Calculated properties

BaCr2P2 (I4/mmm) / r²SCAN / ε″ (interband, 3 eV): 7.9 / ε″ (interband, 5 eV): 7.3
lanthanum yttrium sulfide (La2Y2S3) (C2/m) / r2SCAN+rVV10 / ε″ (interband, 3 eV): 4.7 / ε″ (interband, 5 eV): 3.5
zinc monoarsenide (ZnAs) (P-1) / r²SCAN / ε″ (interband, 0.5 eV): 11 / ε″ (interband, 0.75 eV): 7.5 / ε″ (interband, 1 eV): 6.1 / ε″ (interband, 1.25 eV): 5.2 / ε″ (interband, 1.5 eV): 6.1 / ε″ (interband, 2 eV): 10
Ti2NbRh3 (P4/mmm) / r²SCAN / ε″ (interband, 3 eV): 21 / ε″ (interband, 5 eV): 13